r2SCAN+rVV10 gives TaMoSi2 (Pmm2) a lowest optical phonon at the zone centre (negative if imaginary) of 107.5 cm⁻¹.